Formula & Symmetry & System & Method & Defect formation energy [eV] \\
\hline
orthorhombic AgInHfS₄ & Imma & neutral missing Hf atom, pure-element reservoirs, 56-atom supercell & DFT (r2SCAN) & 9.4 \\